[GAM] Ca2CuF8 (#12), (100)-oriented surface, 4.4 Å thick (remark: doubtful: it includes the strain energy of another functional's geometry): E_surf = 0.5 J/m^2
[MACE-MPA-0 (machine-learned potential)] Y3Pt2Ni (#11): Voigt–Reuss–Hill shear modulus = 31.04 GPa, Young's modulus (Voigt–Reuss–Hill average) = 83.69 GPa, isotropic Poisson ratio (VRH) = 0.348, speed of sound (longitudinal, polycrystalline) = 3.839 km/s, v_t (polycrystal) = 1.853 km/s, Debye temperature (elastic) = 221.6 K
[rev-vdW-DF2] Ti2CSb (R-3m): calculated bandgap = 0.0 eV
[BLYP+D3(BJ)] MgZnGa4O8 (C2/m), Cd substituting for Ga (4-fold site), 1 in 8 (remark: doubtful: it includes the strain energy of another functional's geometry): ΔE_sub = 3.3 eV